Simulation summary

- a single Mo adatom on one layer of pseudomorphic Pt on Ir(111): r2SCAN+rVV10 (remark: not checked against measurements; functionals disagree on its spin; the added element's arrangement is assumed) hopping diffusion barrier E_hop along the lowest-barrier direction 0.157 eV
- the reaction Al(N(CH3)2)(dmap)* → Al(N(CH3)2)* + dmap* on Al-terminated θ-CuAl2(001), dmap: 1-dimethylamino-2-propoxide: r2SCAN+rVV10//rev-vdW-DF2 (remark: the same calculation in rev-vdW-DF2 missed its lab check) barrier height from the adsorbed reactant to the transition state 1.72 eV
- gas-phase reaction [Sn(OiPr)2]2 → 2 Sn(OiPr)2: a collision-limit estimate on r2SCAN-D4//PBE0-D3(BJ) (remark: not checked against measurements) upper limit of log10 k∞ (k∞ in s⁻¹) at 200 °C 3.5, upper limit of log10 k∞ (k∞ in s⁻¹) at 300 °C 6.6, upper limit of log10 k∞ (k∞ in s⁻¹) at 400 °C 8.7
- zinc-blende GaAs (F-43m), Cu on Ga's site next to interstitial H, in its lowest form at each charge: r²SCAN V_rel (q = -1, E_F = VBM) 4.7 Å³, relaxation volume of the defect with charge -1, electron chemical potential at the CBM -13.0 Å³, strain derivative of the defect formation energy, dE_f/dε, for biaxial tension in the (001) plane, q = -1, E_F at the VBM -24 meV/%, formation energy change per unit tensile strain under [110] uniaxial stress, q = -1, E_F at the valence band maximum -12 meV/%
- the reaction Al(CH2CHCH2)Cl2* → Al(CH2CHCH2)Cl* + Cl* on Al/Co-terminated CoAl(110): RPBE//rev-vdW-DF2 (remark: this method puts whole depositions too far uphill) ΔE_r (each adsorbed species calculated separately) -0.08 eV
- non-crystalline SiO2 with 4.1 surface OH groups per square nanometer, reaction O-H* + EtI → O-C2H5* + HI (EtI = iodoethane), surface cell area 1.45 nm², p = 10 Pa: transition-state theory on optB88-vdW//r2SCAN+rVV10 (remark: r2SCAN+rVV10 missed its lab check on sticking probabilities; one patch of a glass that a learned potential made; the slab has a lower form) Arrhenius activation energy E_a with the adsorbed state as initial state, T = 250 °C 1.92 eV, log10 of the rate constant from the adsorbed state in s⁻¹ at 250 °C -5.6, log10(k_−1/s⁻¹) for the reverse step at 250 °C -0.2, log10 of the reactive sticking coefficient at 250 °C -14.0
- Ge, N-vacancy complex (N_Ge–V_Ge), μ_tot(q = -1) = 0 μB, μ_tot(q = -2) = 1 μB: HSE (remark: the spin is unsure; other motions may carry the capture; depends on the cell's size; such barriers missed their lab check, and real ones can be far lower) hole capture barrier from Marcus theory (initial charge state -2) 0.33 eV
- reaction Ru(PhEt)(chd)* → Ru(PhEt)* + chd* on Ru(0001) precovered with 10.1 H per nm², 1.59 nm² cell, PhEt: ethylbenzene, chd: 1,3-cyclohexadiene: RPBE//rev-vdW-DF2 (remark: the search may have missed a lower arrangement of the layer; only an estimate, as no saddle converged; the reactant is unbound in this method, so this means little) barrier height from the adsorbed reactant to the transition state 3.03 eV
- clean 2×1-reconstructed Si(001) surface, band of the wag of GeH2 bonded to Ge and Si (one mode per cell) at the reacting site after the step Ge2H6(g) → Ge2H5* + H* (at neighbouring atoms of two dimers in one row (bare Si and bare Si)), A_cell = 2.4 nm²: GGA-PBEsol (remark: not checked against measurements; the product may have lower forms) surface-normal component of the infrared intensity per cell 32 km/mol
- gaseous TiS⁻, doublet, anion of: titanium monosulfide: r2SCAN-D4//ωB97X-D3(BJ) electronic energy of the quartet relative to the doublet 0.21 eV
- reaction Mo((CH3)3CN)2(N(CH3)2)(NH2)* → Mo((CH3)3CN)2(NH2)* + N(CH3)2* on Mo/N-terminated β-Mo2N(001): rev-vdW-DF2 (remark: the program warned about an electronic state) d(Mo–N) at the transition state for the bond being cleaved 3.19 Å, ν_imag of the transition state (magnitude, slab frozen) 175 1/cm, net Bader charge on the adsorbate in the activated complex -1.41 e, ZPE difference between transition state and initial state -0.07 eV
- gas-phase reaction WF → W + F: ωB97M-V//PBE0-D3(BJ) (remark: a ground state's spin is unsure) enthalpy of bond dissociation at 298 K 523.8 kJ mol⁻¹, reaction free energy at 298 K and 1 bar 496 kJ mol⁻¹, reaction free energy at 500 K and 1 bar 476 kJ mol⁻¹, reaction free energy at 700 K and 1 bar 456 kJ mol⁻¹
- amorphous Si3N4 with 4.3 NH2 and 4.3 NH per nm², tricarbonyl(trimethylenemethane)ruthenium adsorbed on a full inhibitor layer of benzotriazole (bound by benzotriazole + NH2* → C6H4N3* + NH3; 3.4 per nm²), 1.16 nm² cell: rev-vdW-DF2//r2SCAN+rVV10 (remark: not checked against measurements; one patch of a glass that a learned potential made; the slab has a lower form) E_ads of the molecule (negative = bound) -0.51 eV
- Mo (Im-3m, No. 229), isolated [111] nanowire with a diameter of 0.47 nm, made, 3 atoms per period: PBEsol + non-self-consistent spin-orbit coupling on rescaled r2SCAN geometries (remark: the relaxation wasn't fully converged; functionals differ widely on its moments) g(E_F), electronic density of states per atom at the Fermi level 1.93 states/(eV atom)
- a-InGaZnO (In:Ga:Zn = 1:1:2), In atom (bonded to 6 O; 3.70 Å from the defect) at an O vacancy holding one H (charge +1; as H on metal; the missing O was bonded to 1 In, 1 Ga and 2 Zn; nearest metals Zn at 1.6 Å, In at 2.0 Å, Ga at 2.5 Å, Zn at 3.1 Å and Zn at 3.3 Å): r²SCAN (remark: not checked against measurements; a learned potential made the glass; includes a lasting rearrangement of the glass; without the cell's charged background, about 0.2 eV higher per unit of positive charge; with the core hole its sign may differ) initial-state In 1s core-level shift (CLS) from the mean In binding energy in the defect-free film 0.05 eV, initial-state chemical shift of the In 1s XPS binding energy from the same atom's defect-free value 0.21 eV
- electron-impact fragmentation of GaF(NH2) gas into the positive ion GaF⁺ and the negative ion NH2⁻: PBE0-D3(BJ)//ωB97X-D3(BJ) (remark: not checked against measurements) thermodynamic threshold energy at 0 K 11.16 eV
- 1,3-dimethylimidazol-2-ylidene adsorbed on TiN(111), with a full layer of O in the places of the next N, and H on one O in three, coverage 1.08 per nm², reacted: C5H9N2 (with H from the surface, unbound): r2SCAN+rVV10 (remark: not checked against measurements; an idealized termination; other products may be lower) E_ads for reactive adsorption from the gas phase (negative if exothermic) -1.90 eV
- bare Cu(111) slab, reaction C2F3O2* → C2F3O* + O* at a full inhibitor layer of CF3COOH (bound by CF3COOH → C2O2F3* + ½ H2; 6.1 per nm²), slab cell with a surface area of 1.48 nm²: r2SCAN+rVV10 (remark: other bonds change too) Bader partial charge on the reacting Cu atom in the transition-state structure 0.30 e, Bader partial charge on the reacting C atom in the transition-state structure 0.87 e, Bader partial charge on the reacting O atom in the transition-state structure -0.92 e
- a-InGaZnO (In:Ga:Zn = 1:4:1), O atom (neighbours Ga at 1.79 Å (which has 4 O), Zn at 2.02 Å (4 O), In at 2.14 Å (5 O); H at 2.22 Å; 2.22 Å from the defect) at interstitial H (charge -1; as H on metal; nearest metals Ga at 1.5 Å, Zn at 1.7 Å, Ga at 2.9 Å, Ga at 3.3 Å and Ga at 3.4 Å): r²SCAN (remark: not checked against measurements; a learned potential made the glass; usually not the lowest form at this charge; without the cell's charged background, about 0.2 eV higher per unit of positive charge; with the core hole its sign may differ) initial-state O 1s core-level shift (CLS) from the mean O binding energy in the defect-free film -0.69 eV, initial-state chemical shift of the O 1s XPS binding energy from the same atom's defect-free value -0.38 eV
- Ruddlesden-Popper Sr2TiO4, (001) film at -3% biaxial strain, space group Cmce, the ideal Ruddlesden-Popper cell's axes a ≤ b: LDA (remark: not checked against measurements) unit cell parameter a 3.719 Å, b lattice parameter 3.719 Å, lattice constant c 12.736 Å, volume per f.u. 88.09 Å³, average M–X–M angle between connected octahedra 165.5 degrees
- amorphous TiO2 with 4.1 OH per nm², reaction MoCl5 → MoCl4* + Cl* at a full inhibitor layer of acetic acid (bound by AcOH + OH* → C2H3O2* + H2O; 4.1 per nm²), 1.46 nm² cell: HSE06-D3(BJ)//r2SCAN+rVV10 (remark: not checked against measurements; one patch of a glass that a learned potential made) transition-state energy referenced to the reactants at infinite separation -0.45 eV, energy barrier with respect to the adsorbed state 0.65 eV, TS energy on the inhibited surface relative to that on the uninhibited surface, each at its best site 1.12 eV, ΔE_r for forming the adsorbed products from the non-interacting reactants -0.62 eV
- gas-phase electron-impact reaction e + SnCl3(NiPr2) → SnCl2(NiPr2)⁺ + Cl + 2e with the cation as loosely bound fragments: B2GP-PLYP-D3(BJ)//ωB97X-D3(BJ) (remark: not checked against measurements) thermodynamic threshold energy at 0 K 8.86 eV
- non-crystalline HfO2 with 6.7 surface OH groups per square nanometer, acetic acid adsorbed, slab cell with a surface area of 1.19 nm²: transition-state theory on HSE06-D3(BJ)//r2SCAN+rVV10 (remark: not checked against measurements; one patch of a glass that a learned potential made) Arrhenius desorption activation energy of the intact molecule at 250 °C 1.24 eV, log10(k_des/s⁻¹) for molecular desorption at 150 °C 2.8, log10(k_des/s⁻¹) for molecular desorption at 250 °C 5.6, log10(k_des/s⁻¹) for molecular desorption at 350 °C 7.5, log10(k_des/s⁻¹) for molecular desorption at 450 °C 8.9
- bare RuAl(110), Cl atom (in BCl2; bonded to B, and to Ru of the surface; one of 2 alike) of reacted BCl3 (split into BCl2 (on Ru) and Cl (on Al and Ru)), coverage 1.00 per nm²: PBEsol ΔSCF on r2SCAN+rVV10 geometries (remark: its lab check passed, but had no case like this; other products may be lower) Cl 2p3/2 core-electron binding energy (CEBE) from E_F on a scale anchored to one measured line 199.27 eV
- gas-phase dissociative ionization e⁻ + GaMe2F → GaMe2 + F⁺ + 2 e⁻: CCSD(T)//ωB97X-D3(BJ) (remark: not checked against measurements) thermodynamic threshold energy at 0 K 23.23 eV
- an isolated pair of neutral Na and Ti atoms, lowest electronic state found: scalar-relativistic r2SCAN E(HOMO) at a distance of 1.5 Å -3.31 eV, E(HOMO) at a distance of 1.6 Å -3.35 eV, E(HOMO) at a distance of 1.8 Å -3.34 eV, E(HOMO) at a distance of 2 Å -3.22 eV, E(HOMO) at a distance of 2.2 Å -3.02 eV, E(HOMO) at a distance of 2.4 Å -2.84 eV
- low-density a-InGaZnO4 model with ρ = 5.24 g·cm⁻³, Zn atom (neighbours O at 1.91, 1.96 and 2.07 Å; H at 1.59 Å; nearest metal Zn at 2.85 Å; 1.59 Å from the defect) at an O vacancy holding one H (charge -1; as H on metal; the missing O was bonded to 1 Ga and 2 Zn; nearest metals Zn at 1.6 Å, Ga at 1.7 Å, Zn at 2.1 Å, Zn at 2.8 Å and Zn at 3.7 Å): r2SCAN ΔSCF (remark: not checked against measurements; a learned potential made the glass; it may ionize in a larger cell; metals trap two of the electrons, and in HSE06 such forms are almost never as stable as charge +1; without the cell's charged background, about 0.2 eV higher per unit of positive charge) Zn 2p binding energy relative to the average for zinc in the defect-free film -0.22 eV
- gas-phase dissociation Hacac → CH3C(OH)CHCO + CH3, parent molecule: acetylacetone (enol): ωB97M-V//ωB97X-D3(BJ) (remark: not checked against measurements) bond strength (BDE, 0 K) 3.80 eV
- VAl3 (I4/mmm), (001) surface, D022 structure, 16.5 Å slab, relaxed in the 1×1 cell, cut between atomic planes 2.06 Å apart, with Al outermost on one side and V and Al on the other, on the side cut with Al outermost, for the Al atom 2.04 Å below the outermost atom: r²SCAN (remark: r2SCAN probably overstates the clean faces' magnetism) vertical shift from the bulk lattice site (positive towards the vacuum) -0.02 Å, displacement parallel to the surface from the ideal bulk site 0.00 Å, net Bader charge 0.10 e, nearest Al–V separation 2.646 Å, local magnetic moment 0.00 Bohr magnetons
- aqueous conversion of [Cd(HO2)3(H2O)2]⁻ (distorted trigonal bipyramidal, singlet, ligand bound by 3 O, protonated at O ×3) to [Cd(HO2)3(H2O)]⁻ (tetrahedral, singlet, ligand bound by 3 O, protonated at O ×3), balanced by liquid water; ligand, in any protonation state: peroxide: r2SCAN-D4/SMD//B3LYP-D4 with no outer waters (remark: not checked against measurements) ΔG⦵ at 25 °C 4.9 kJ mol⁻¹
- a-In-Zn-O (cation ratio In:Zn = 1:1), Zn atom (bonded to 4 O; 2.80 Å from the defect) at interstitial H (charge -1; as a hydroxyl; nearest metals Zn at 2.5 Å, In at 2.6 Å, In at 2.7 Å, Zn at 2.8 Å and In at 2.8 Å): r²SCAN (remark: not checked against measurements; a learned potential made the glass; it may ionize in a larger cell; metals trap two of the electrons, and in HSE06 such forms are almost never as stable as charge +1; includes a lasting rearrangement of the glass; without the cell's charged background, about 0.2 eV higher per unit of positive charge; with the core hole its sign may differ) initial-state Zn 1s core-level shift (CLS) from the mean Zn binding energy in the defect-free film 0.00 eV, initial-state chemical shift of the Zn 1s XPS binding energy from the same atom's defect-free value -0.07 eV
- O vacancy near the SiO2/Si(001) interface (model 2), 0.2 Å into the a-SiO2 layer from interface 1, bonded to 2 Si, E_F at E_V(Si), reference: O2 molecules: HISS (remark: one site in one model; not converged with the cell's size; not checked against measurements) formation energy (q = +2) 7.62 eV